Calculations on a Pd_Pt center in Ru4Pt (#194) (25% Pd) with DFT (r2SCAN) yield a DOS near EF (about ±0.4 eV) of 0.923 states/eV per atom. Calculations on TaFeCo2As2 (#26) with rMS-RPBEl yield a DOS near EF (about ±0.4 eV) of 0.563 states/eV per atom, a DOS spin polarization near EF of -15.88 % and a largest local magnetic moment (spin contribution) of 2.764 μB. Calculations on Pb4SnSe2STe2 (#38) with hybrid DFT (HSE06) yield a calculated energy band gap of 0.78 eV. With DFT (r2SCAN), we obtain for a Li_i^{0} center in Sc3Cd2InO8 (#8) (28-atom cell) a maximum change in position of a host atom of 0.250 Å. With DFT (r2SCAN), we obtain for ordered Ba0.5Ca0.5S(11-20) surface (#194) (6.2 Å film) a valence band maximum below the vacuum level of 3.93 eV. With DFT (PBEsol), we obtain for IrCoAl2(110) surface (#123) (6.2 Å film) a calculated energy band gap of 0.00 eV. Calculations on AlIn2N2Sb (#8) with DFT (r2SCAN) yield a DOS near EF (about ±0.4 eV) of 0.133 states/eV per atom, an arithmetic mean of the Voigt and Reuss shear moduli of 39.33 GPa, a VRH-averaged elastic modulus E of 104.1 GPa, a Voigt-Reuss-Hill Poisson ratio ν_VRH of 0.323, a polycrystalline longitudinal sound velocity of 5.001 km s⁻¹ and a transverse elastic wave velocity in the polycrystal of 2.556 km s⁻¹. With hybrid DFT (HSE06), we obtain for a Ge_Ga center (site 1 of 3) in Sr2Au3CuGa4 (#21) (1 in 12) (remark: doubtful: it includes the strain energy of another functional's geometry) a substitution energy E_sub of 0.27 eV. With r2SCAN+rVV10, we obtain for YbRu2Si2(100) surface (#139) (4.1 Å film) a work function of 4.32 eV. Calculations on a V_W^{0} center (next to 2 Mo and 6 W) in ordered W0.875Mo0.125 (#229) (32-atom cell) with BEEF-vdW yield a DOS near EF (about ±0.4 eV) of 0.498 states/eV per atom. Calculations on a Nb_V center in NaCaVO4 (#63) (1 in 4) with hybrid DFT (HSE06) yield a calculated maximum gap around the Fermi energy of 5.502 eV and a calculated energy gap between occupied and unoccupied states of 5.502 eV. With rMS-RPBEl, we obtain for W substituting for Pu in PuCoAl (P-62m) (1 in 9) (remark: doubtful) a DOS near EF (about ±0.4 eV) of 1.809 states/eV per atom, a DOS spin polarization near EF of 64.56 %, a total spin magnetic moment of the cell of 34.08 μB and a largest local magnetic moment (spin contribution) of 5.033 μB.